Calculated properties

crystal & symmetry & case & method & remark & surface formation energy [J/m2] \\
\hline
cobalt digermanide(101) slab & I4/mcm, tetragonal & 5.6 Å film & PET-OMat-S (machine-learned potential) & - & 0.98 \\
Ti4Fe5Al & P4/mmm & (110) surface, 4.1 Å film & r²SCAN & doubtful & 2.08 \\
CaIn$_{2}$Ge$_{2}$(11$\bar{2}$0) slab & P$\bar{3}$m1, trigonal & 6.6 Å film & optB88-vdW & doubtful: it includes the strain energy of another functional's geometry & 0.71 \\
V$_{5}$Si(010) slab & Cmmm, orthorhombic & 12.2 Å film & MACE-MPA-0 (machine-learned potential) & - & 2.86 \\
Zr2IrP & P21/m & (010) surface, 7.6 Å film & r²SCAN+rVV10 & doubtful: it includes the strain energy of another functional's geometry & 2.16 \\
ZrPd$_{3}$(100) slab & I4/mmm, tetragonal & 7.9 Å film & EAM (force field) & - & 1.68 \\
La$_{4}$N$_{2}$O$_{3}$(010) slab & C2/m, monoclinic & 7.3 Å film & HSE & - & 0.97 \\
V2Mo5 & C2/m & (001) surface, 20.4 Å film & r²SCAN+rVV10+SOC & doubtful: it includes the strain energy of another functional's geometry & 3.80 \\
GaAlSSe$_{2}$(010) slab & Cc, monoclinic & 17.2 Å film & PBEsol+D3(BJ) & doubtful: it includes the strain energy of another functional's geometry & 0.62 \\
half-Heusler lithium zinc arsenide(110) slab & - & 8.3 Å film & GGA-PBEsol & - & 0.58 \\
Na$_{3}$NbSe$_{4}$(001) slab & I$\bar{4}$3m, cubic & 11.0 Å film & r²SCAN & - & 0.23 \\
CaY$_{2}$Cu$_{6}$(10$\bar{1}$0) slab & P6/mmm, hexagonal & 18.8 Å film & PET-MAD-S 1.6 (machine-learned potential) & - & 1.36 \\
CsHO(110) slab & Pnma, orthorhombic & 9.2 Å film & HISS & doubtful: it includes the strain energy of another functional's geometry & 0.12 \\
Sr$_{2}$LaRh(11$\bar{2}$0) slab & R3m, rhombohedral & 10.4 Å film & PET-OMAD-S (machine-learned potential) & - & 0.41 \\
TaRu$_{5}$Si$_{4}$(110) slab & P4/mmm, tetragonal & 8.2 Å film & r²SCAN & - & 2.12 \\
Nb$_{2}$Pt(101) slab & I4/mcm, tetragonal & 12.0 Å film & MS1 & doubtful: it includes the strain energy of another functional's geometry & 2.59 \\
NbAu$_{2}$(001) slab & I4/mmm, tetragonal & 18.1 Å film & PET-OMat-S (machine-learned potential) & - & 0.95 \\
gamma-lithium iron(III) oxide(001) slab & - & 6.1 Å film & rigid-ion Morse (force field) & - & 2.21 \\
LaNiCuSi2 & I-4m2 & (100) surface, 6.1 Å film & r²SCAN & - & 1.56 \\
NbPt$_{2}$Pd$_{6}$(001) slab & C2/m, monoclinic & 17.7 Å film & PET-OMAD-S (machine-learned potential) & - & 1.70 \\
Co$_{2}$PtNiCu$_{4}$(11$\bar{2}$0) slab & P3m1, trigonal & 3.8 Å film & GGA-PBEsol & - & 2.17 \\
ScCu$_{2}$Al(110) slab & Fm$\bar{3}$m, cubic & 8.7 Å film & rVV10 & doubtful: it includes the strain energy of another functional's geometry & 1.61 \\
ScAsTe(100) slab & P4/nmm, tetragonal & 7.8 Å film & GGA-PBEsol & - & 0.95 \\
Nb3Cr & Fm-3m & (110) surface, 6.7 Å film & GGA-PBEsol & - & 2.53 \\